r2SCAN gives ZrNaCs2OF5 in I4mm, no. 107 a V_zz at the O nucleus of -3.78 ×10²¹ V/m², a η_Q(O) of 0.00, a magnitude of C_Q(O) of 2.34 MHz and a highest zero-field quadrupole resonance frequency of the O nuclei of 0.702 MHz.